According to HISS, an interstitial C defect in the near-interface region of a SiO<sub>2</sub>/4H-SiC(1-100) stack (0.6 Å into amorphous SiO<sub>2</sub> from interface 2, bonded to 1 O + 1 Si at charge +2 and to 3 Si at charge -2) (remark: one site in one model; the same calculation in HSE06 missed its lab check) has a transition level above valence band of 4H-SiC (+1/0) of 0.95 eV.